H3CO–Si–Si–NH2 surface dimer under +1% strain / r²SCAN ΔSCF with a full core hole / left-atom Si 2p core level shift 0.75 eV / shift in 2p binding energy of the Si atom on the right 0.51 eV
−1.6% strained Si surface made up of F-Si-Si-H dimers / VASP (PBE, half hole) / left-atom Si 2p core level shift 1.13 eV / shift in 2p binding energy of the Si atom on the right 0.24 eV